DFT results

Compound, Symmetry, Functional, Remark, Result
brownmillerite In2Sr2O5, -, HSE06 hybrid DFT, -, theoretical VBM–CBM gap 2.30 eV
La6NiRu2Cl3, C2/m, r²SCAN+rVV10, -, partial DOS of La 5d states at E_F per eV and La atom 0.48; partial DOS of La 4f states at E_F per eV and La atom 0.041; partial DOS of Ni 3d states at E_F per eV and Ni atom 0.072; partial DOS of Ru 4d states at E_F per eV and Ru atom 0.090; partial DOS of Cl 3p states at E_F per eV and Cl atom 0.028
HfMnO4, "P2/c, no. 13", r²SCAN+U, -, nearest-neighbour Mn–O distance 1.85 Å; nearest-neighbour Hf–O distance 2.05 Å
CuPd9Y2, "P4/mmm, no. 123", r2SCAN meta-GGA, -, partial DOS of Y 4d states at E_F per eV and Y atom 0.53; partial DOS of Pd 4d states at E_F per eV and Pd atom 0.81; partial DOS of Cu 3d states at E_F per eV and Cu atom 0.45
C18H17BrO2S, "P-1, no. 2", r²SCAN+rVV10 shifted to the HSE06 gap, -, direct absorption onset at α = 1 μm⁻¹ 4.57 eV; theoretical absorption edge offset above E_g 0.02 eV; direct absorption onset at α = 10 μm⁻¹ 4.59 eV; absorption coefficient at 589 nm from direct transitions 0.00 per μm; theoretical maximum power conversion efficiency of a 0.5 μm thick solar cell from direct absorption 0.0 %
Al5ZrY4, "P4/mmm, no. 123", r2SCAN meta-GGA, -, shear modulus 28.8 GPa; elastic modulus 76.1 GPa; Poisson's ratio σ 0.32; ρ 4.28 g/cm^3; incompressibility K 70.9 GPa; universal anisotropy factor A_U 16
Cu2TaGe, P4/mmm, r2SCAN meta-GGA, -, shear modulus 83.0 GPa; elastic modulus 215 GPa; Poisson's ratio σ 0.30; ρ 11.3 g/cm^3; incompressibility K 176 GPa; universal anisotropy factor A_U 0.31
Ga4Ni3MnY2, "P-4m2, no. 115", r2SCAN meta-GGA, "metallic, and in good metals electrons carry most of the heat", B/G 3.04; longitudinal acoustic velocity 4.77 km s⁻¹; shear-wave speed c_s 2.28 km s⁻¹; mean acoustic wave velocity 2.56 km s⁻¹; Debye temperature θ_D 299 K; minimum lattice thermal conductivity κ_min 0.80 W/(m·K)
AlPt4Sr2Si3, "P-4m2, no. 115", r2SCAN meta-GGA, -, formation energy per atom -1.00 eV/atom
In4CdI6, "P4/mnc, no. 128", HSE06 hybrid DFT, -, theoretical minimum direct band gap 1.98 eV; theoretical E_gap with SO coupling 1.80 eV; theoretical min. direct gap (incl. SOC) 1.85 eV
Au3Pd8, "C2/m, no. 12", r2SCAN meta-GGA, -, bulk elastic modulus 175 GPa
TaSb3S8, "R-3m, no. 166", r²SCAN+rVV10, -, bulk elastic modulus 35 GPa
Pt2ScYSb2, "Pm, no. 6", r2SCAN meta-GGA, -, formation energy per atom -1.32 eV/atom
La3NiGe2, Pnma, r2SCAN meta-GGA, -, total magnetic moment per atom 0.15 μB per atom
Ni9LaGe2, "I41/amd, no. 141", r2SCAN meta-GGA, -, interband part of Im ε(ω) at a photon energy of 0.5 eV 87; interband part of Im ε(ω) at a photon energy of 0.75 eV 74; interband part of Im ε(ω) at a photon energy of 1 eV 58; interband part of Im ε(ω) at a photon energy of 1.25 eV 46; interband part of Im ε(ω) at a photon energy of 1.5 eV 36; interband part of Im ε(ω) at a photon energy of 2 eV 21
Zn2As2O7, "C2/m, no. 12", r2SCAN meta-GGA, -, density of states effective mass for electrons 0.32 mₑ; effective density of states for electrons at T = 300 K 4.4e+18 cm⁻³; energy offset of the second conduction band from the first 4.30 eV; hole effective mass 1.6 mₑ; hole DOS mass m_dh 2.3 mₑ; effective density of states at the valence band edge at 300 K 8.5e+19 cm⁻³